First-principles data

Q: What does r2SCAN give for the (10-1) surface of LaMg3Sb5Se6S6 (Cm)?
A: The surface energy γ is 0.2 J m⁻².